Calculations on Ba₈Zn₂In₃ [P2/m, no. 10] with DFT (r2SCAN) yield a states at the Fermi level of 0.67 per eV per atom.